With ωB97M-V//r²SCAN+rVV10, we obtain for the reaction [C2H5O]* + MoO2Cl2 → Cl* + [C2H5O]MoO2Cl at a full inhibitor layer of ethanol (bound by EtOH + OH* → C2H5O* + H2O; 5.4 per nm²) on a-Al$_2$O$_3$ (7.2 OH/nm²) (supercell area of 1.11 nm²) (remark: not checked against measurements; an unconfirmed saddle; one patch of a glass that a learned potential made; the slab has a lower form) a transition-state energy (relative to the separated reactants) of -0.47 eV and an activation barrier (from the adsorbed state) of 0.52 eV.

Calculations on the reaction MoCl5 → MoCl4* + Cl* at a full inhibitor layer of trimethoxy(propyl)silane (bound by Si(nPr)(OMe)3 → SiC6H15O3* + ½ H2; 1.8 per nm²) on clean Pt(111) (supercell area of 1.67 nm²) with r²SCAN+rVV10 (remark: not checked against measurements; the inhibitors move aside, over an unknown barrier; the top may be a constrained point on the way into the layer) yield a transition-state energy (relative to the separated reactants) of -1.30 eV and a shift of the transition-state energy by the inhibitor (inhibited less uninhibited surface, each at its best site) of 1.80 eV.

With rev-vdW-DF2//r²SCAN+rVV10, we obtain for the reaction O-Zr(C5H5)(NMe2)2* + H → O-Zr(C5H5)(NMe2)* + HNMe2 (ligand's removal by a hydrogen atom; following O-H* + ZrCp(NMe2)3 → O-Zr(C5H5)(NMe2)2* + HNMe2; the grafted Zr is bonded to one O of the surface) on α-cristobalite SiO$_2$(101) with 4.9 single Si-OH groups per nm² (surface supercell of 1.63 nm²) (remark: not checked against measurements) a transition-state energy (relative to the separated reactants) of -0.53 eV.

With r²SCAN+rVV10, we obtain for the reaction O-H* + Hf(MeCp)2Me(OMe) → O-Hf(MeCp)2Me* + MeOH (Hf(MeCp)2Me(OMe) = methoxo(methyl)bis(methylcyclopentadienyl)hafnium) at a full inhibitor layer of (dimethylamino)trimethylsilane (bound by SiMe3(NMe2) + H* → SiC3H9* + C2H7N; 2.5 per nm²), less one molecule per cell, on amorphous HfO2 with 6.7 OH per nm² (1.19 nm² cell) (remark: not checked against measurements; one patch of a glass that a learned potential made) a transition-state energy (relative to the separated reactants) of 0.42 eV, an activation barrier (from the adsorbed state) of 1.55 eV, a shift of the transition-state energy by the inhibitor (inhibited less uninhibited surface, each at its best site) of 1.13 eV, a reaction energy (from the separated reactants to the adsorbed products) of -0.72 eV and a reaction energy (from the separated reactants to the separated products) of 0.21 eV.

Calculations on the reaction Mo(cht)(CO)3 → Mo(cht)(CO)2* + CO* (Mo(cht)(CO)3 = tricarbonyl(cycloheptatriene)molybdenum) at a full inhibitor layer of 3-hexyne (bound by hexyne → C6H9* + ½ H2; 3.3 per nm²), less one molecule per cell, on bare Mo(110) (1.54 nm² cell) with rev-vdW-DF2//r²SCAN+rVV10 (remark: not checked against measurements; a spectator ligand has slipped on or left its metal; from a constrained structure, not a true saddle) yield a transition-state energy (relative to the separated reactants) of -1.92 eV and a shift of the transition-state energy by the inhibitor (inhibited less uninhibited surface, each at its best site) of 3.02 eV.

Calculations on the reaction Hf(NMe2)4 → Hf(NMe2)3* + NMe2* (Hf(NMe2)4 = tetrakis(dimethylamido)hafnium) at a full inhibitor layer of CF3COOH (bound by CF3COOH → C2O2F3* + ½ H2; 6.3 per nm²), less one molecule per cell, on bare Ru(0001) (1.57 nm² cell) with r²SCAN+rVV10 (remark: not checked against measurements; the inhibitors move aside, over an unknown barrier) yield a transition-state energy (relative to the separated reactants) of 0.80 eV, a shift of the transition-state energy by the inhibitor (inhibited less uninhibited surface, each at its best site) of 4.00 eV and a reaction energy (from the separated reactants to the adsorbed products) of -0.94 eV.

Calculations on the reaction Mo(CO)6 → Mo(CO)5* + CO* at a full inhibitor layer of trimethylamine (bound by NMe3 → C3H8N* + ½ H2; 3.4 per nm²) on clean W(110) (supercell area of 1.48 nm²) with r²SCAN+rVV10 (remark: not checked against measurements; other bonds change too; the inhibitors move aside, over an unknown barrier; the top may be a constrained point on the way into the layer) yield a transition-state energy (relative to the separated reactants) of 0.14 eV and a shift of the transition-state energy by the inhibitor (inhibited less uninhibited surface, each at its best site) of 5.74 eV.

Calculations on the reaction O-[C4H12NSi]* + Hf(NMe2)4 → O-Hf(NMe2)3* + [C4H12NSi]NMe2 (Hf(NMe2)4 = tetrakis(dimethylamido)hafnium) at a full inhibitor layer of bis(dimethylamino)dimethylsilane (bound by SiMe2(NMe2)2 + H* → SiC4H12N* + C2H7N; 3.1 per nm²), less one molecule per cell, on amorphous Ta2O5 with 4.7 OH per nm² (1.27 nm² cell) with rev-vdW-DF2//r²SCAN+rVV10 (remark: not checked against measurements; from a constrained structure, not a true saddle; one patch of a glass that a learned potential made; other bonds change too; the slab has a lower form; the true top may be higher) yield a transition-state energy (relative to the separated reactants) of 0.71 eV and an activation barrier (from the adsorbed state) of 1.35 eV.

Calculations on the reaction N-H* + HfCp(NMe2)3 → N-Hf(C5H5)(NMe2)2* + HNMe2 (HfCp(NMe2)3 = (cyclopentadienyl)tris(dimethylamido)hafnium) at a full inhibitor layer of methanesulfonic acid (bound by MeSO3H + NH2* → CH3SO3* + NH3; 3.4 per nm²) on amorphous Si$_3$N$_4$ surface with 4.3 NH$_2$ nm⁻² and 4.3 NH nm⁻² (supercell area of 1.16 nm²) with HSE06-D3(BJ)//r²SCAN+rVV10 (remark: not checked against measurements; a spectator ligand has slipped on or left its metal; from a constrained structure, not a true saddle; its edge-sharing tetrahedra may be unusually reactive; one patch of a glass that a learned potential made; the slab has a lower form) yield a transition-state energy (relative to the separated reactants) of 1.78 eV, an activation barrier (from the adsorbed state) of 2.65 eV and a shift of the transition-state energy by the inhibitor (inhibited less uninhibited surface, each at its best site) of 2.37 eV.

With rev-vdW-DF2 on r²SCAN+rVV10 geometries, we obtain for the reaction Ge-O + HF → Ge-F + H-O of one molecule with one Ge-O bond in GeO$_2$ glass (lowest-lying among such bonds considered) (remark: barely checked against measurements; a learned potential made the glass; probably about 0.2 eV too low, to judge by coupled cluster on molecules; the attacked bond doesn't fully break) a transition-state energy (relative to the free gas and the empty glass) of -0.12 eV.

With r²SCAN+rVV10, we obtain for the reaction [C4H9S]* + Ru(EtCp)2 → EtCp* + [C4H9S]Ru(EtCp)* (Ru(EtCp)2 = bis(ethylcyclopentadienyl)ruthenium) at a full inhibitor layer of butanethiol (bound by BuSH + OH* → C4H9S* + H2O; 3.0 per nm²), less one molecule per cell, on hydroxylated ZrO$_2$(-111) in the monoclinic phase, with 4.5 bridging OH/nm² (supercell area of 1.33 nm²) (remark: not checked against measurements; from a constrained structure, not a true saddle) a transition-state energy (relative to the separated reactants) of 1.08 eV and an activation barrier (from the adsorbed state) of 2.14 eV.

With rev-vdW-DF2//r²SCAN+rVV10, we obtain for the reaction [C4H7O]* + Hf(NMe2)4 → NMe2* + [C4H7O]Hf(NMe2)3* (Hf(NMe2)4 = tetrakis(dimethylamido)hafnium) at a full inhibitor layer of butanal (bound by butanal → C4H7O* + H*; 3.8 per nm²) on bare C54-phase TiSi$_2$(001) (supercell area of 1.57 nm²) (remark: not checked against measurements; from a constrained structure, not a true saddle; the slab has a lower form) a transition-state energy (relative to the separated reactants) of 0.86 eV and an activation barrier (from the adsorbed state) of 1.75 eV.

With optB88-vdW//r²SCAN+rVV10, we obtain for the reaction HfCp2Cl2 → Hf(C5H5)2Cl* + Cl* (HfCp2Cl2 = dichlorobis(cyclopentadienyl)hafnium) at a full inhibitor layer of acetic acid (bound by AcOH → C2H3O2* + ½ H2; 6.7 per nm²), less one molecule per cell, on clean Cu(111) (supercell area of 1.48 nm²) (remark: not checked against measurements; the inhibitors move aside, over an unknown barrier) a transition-state energy (relative to the separated reactants) of 0.94 eV, an activation barrier (from the adsorbed state) of 1.72 eV and a shift of the transition-state energy by the inhibitor (inhibited less uninhibited surface, each at its best site) of 1.27 eV.

Calculations on the reaction SiH2(g) → SiH2* (addition to dangling bonds; the Si atom bridges the two sites) at two neighbouring atoms of a step's edge (bare Si and bare Si) on 2×1-reconstructed Si(001) with unrebonded SB steps, otherwise H-terminated (surface supercell of 4.73 nm²) with rev-vdW-DF2//r²SCAN+rVV10 (remark: r2SCAN+rVV10 missed its lab check on barriers; a barrierless path may exist; a spin crossing wasn't calculated; a structure isn't fully relaxed) yield a transition-state energy (relative to the separated reactants) of -2.50 eV.

Calculations on the reaction Si-CH3 + H2 → Si-H + CH4 of one molecule with one Si-CH3 bond in a-SiCN:H (39 at.% H, Si$_{36}$N$_{22}$C$_{28}$H$_{54}$) (lowest-lying among such bonds considered) with r²SCAN on r²SCAN+rVV10 geometries (remark: barely checked against measurements; the glass is a bond-switching model; probably about 0.2 eV too low, to judge by coupled cluster on molecules) yield a transition-state energy (relative to the free gas and the empty glass) of 2.66 eV.

Calculations on the reaction [C4H9S]* + MoOF4 → F* + [C4H9S]MoOF3* at a full inhibitor layer of butanethiol (bound by BuSH → C4H9S* + ½ H2; 5.6 per nm²) on TiN(100) (clean surface) (supercell area of 1.78 nm²) with optB88-vdW//r²SCAN+rVV10 (remark: not checked against measurements; from a constrained structure, not a true saddle; the reference layer relaxed to a lower form; the top may be a constrained point on the way into the layer) yield a transition-state energy (relative to the separated reactants) of 0.59 eV.